When Y3AgIn5 intermetallic (P-62m) is calculated with r2SCAN, the real part of the dielectric constant at a wavelength of 633 nm is 1.9 and the ε2 at 633 nm is 21.
When Sc6RuCu5 (Cmmm) is calculated with r2SCAN, the cell volume per atom is 17 Å³/atom.
We ran r2SCAN on titanium zinc carbide (Ti8ZnC4) (C2/m) and found that its main component Vzz of the EFG tensor at Zn is 1.30 ×10²¹ V/m², its EFG asymmetry parameter η at the Zn site is 0.07, its Zn quadrupolar coupling constant CQ (absolute value) is 3.84 MHz and its highest nuclear quadrupole resonance frequency of zinc is 1.15 MHz.
When CaInSn intermetallic (P63/mmc) is calculated with r2SCAN, the nearest-neighbour In–Sn distance is 2.90 Å, the nearest-neighbour Ca–In distance is 3.16 Å and the nearest-neighbour Ca–Sn distance is 3.32 Å.
We ran HSE06 on C10H14N8O5 (Pmmn) and found that its theoretical band gap Eg is 6.3 eV.
When C6H14MgN8O14 (P-1) is calculated with HSE06, the theoretical lowest direct bandgap is 3.46 eV and the theoretical electronic band gap Eg with SOC included is 3.38 eV.
When copper ruthenium sulfide (Cu3RuS4) (I-42m) is calculated with r2SCAN, the theoretical band gap Eg is 0.0 eV.
When Ba2YCu4O8 (Cmmm) is calculated with r2SCAN, the R(450 nm) is 22 %, the R(550 nm) is 24 %, the R(633 nm) is 30 % and the R(650 nm) is 31 %.
We ran HSE06 on TlRuBrCl6 (P1) and found that its theoretical band gap Eg is 1.6 eV.
When In2USnSe4 (P2/m) is calculated with r²SCAN+rVV10, the nearest-neighbour U–Se distance is 2.80 Å, the nearest-neighbour Sn–Se distance is 2.98 Å and the nearest-neighbour In–Se distance is 3.16 Å.
When ScRh3Sn2 intermetallic (P-3m1) is calculated with r2SCAN, the occupation n_3d per Sc atom is 1.8, the scandium 3d band centre (filled states only, Fermi level at zero) is -2.93 eV, the occupation n_4d per Rh atom is 8.5, the rhodium 4d band centre (filled states only, Fermi level at zero) is -2.81 eV, the occupation n_5s per Sn atom is 1.3 and the tin 5s band centre (filled states only, Fermi level at zero) is -8.75 eV.
We ran r2SCAN on ZrNiIrGa intermetallic (I-4m2) (remark: metallic, and in good metals electrons carry most of the heat) and found that its Pugh ratio (K/G) is 4.50, its longitudinal sound velocity is 4.67 km/s, its speed of sound (transverse waves) is 1.93 km/s, its Debye-averaged speed of sound is 2.19 km/s, its Debye temperature TD is 264 K and its minimum lattice thermal conductivity is 0.78 W/(m K).